[r²SCAN] Ti8C7N (space group No. 225): average volume per atom = 10 Å3/atom